With r²SCAN, we obtain for Zr2Pd2CuAgIn2 (P-4m2, #115) a resistivity ρa at T = 300 K of 33 μΩ-cm and a ρc(300 K) of 36 μΩ-cm. Calculations on holes in CaGa2O4 (monocalcium gallate) (Ama2, #40) with HSE06 + spin-orbit coupling yield a thermopower at 600 K for a doping level of 1e+18 cm⁻³ of 646 μV/K, a thermopower at 600 K for a doping level of 1e+19 cm⁻³ of 448 μV/K, a thermopower at 600 K for a doping level of 1e+20 cm⁻³ of 255 μV/K and a thermopower at 600 K for a doping level of 1e+21 cm⁻³ of 97 μV/K. Calculations on holes in LiBaZr2F11 (I4/m, #87) with HSE06 + spin-orbit coupling (remark: The holes are so heavy that they may hop rather than move in bands, which the calculation assumes) yield a thermopower at 900 K for a doping level of 1e+18 cm⁻³ of 825 μV/K, a thermopower at 900 K for a doping level of 1e+19 cm⁻³ of 627 μV/K, a thermopower at 900 K for a doping level of 1e+20 cm⁻³ of 428 μV/K and a thermopower at 900 K for a doping level of 1e+21 cm⁻³ of 231 μV/K. Calculations on electrons in CuAu-ordered GaSb0.5As0.5 with HSE06 + spin-orbit coupling yield a thermopower at 600 K for a doping level of 1e+18 cm⁻³ of -341 μV/K, a thermopower at 600 K for a doping level of 1e+19 cm⁻³ of -195 μV/K and a thermopower at 600 K for a doping level of 1e+20 cm⁻³ of -85 μV/K.